DFT results

With LAK on r2SCAN geometries, we obtain for an O atom (bonded to 3 In and 1 Zn; 3.78 Å from the defect) at an O vacancy (charge 0; the missing O was bonded to 2 In, 1 Ga and 1 Zn; nearest metals In at 1.5 Å, In at 1.7 Å, Ga at 2.3 Å, Zn at 2.9 Å and Ga at 3.4 Å) in amorphous oxide with a metal composition of In:Ga:Zn = 3:1:2 (remark: such values missed their lab check; a learned potential made the glass; includes a lasting rearrangement of the glass) a quadrupole coupling C_Q of ¹⁷O of -1.71 MHz. With RPBE//rev-vdW-DF2, we obtain for the reaction Rh(MeCp)(chd)(g) + 6 N2H4(g) → Rh(s) + 12 HCN(g) + 27/2 H2(g) (chd: 1,3-cyclohexadiene) (remark: this method missed its lab check, putting depositions too far uphill) an electronic reaction energy of 11.74 eV, a reaction free energy with each gas at 1 bar (200 °C) of -4.50 eV, a reaction free energy with each gas at 1 bar (300 °C) of -7.11 eV and a reaction free energy with each gas at 1 bar (400 °C) of -9.75 eV.